Computed values

Compound	Symmetry	Case	Functional	(3+/+) level relative to the valence band maximum [eV]	(3+/+) level's depth below the conduction band minimum [eV]	(+/-) level relative to the valence band maximum [eV]	(+/-) level's depth below the conduction band minimum [eV]
scandium tellurate	P4₂/mnm, no. 136	Sc interstitial (Scᵢ)	DD-RSH-CAM	3.28	2.67	4.03	1.92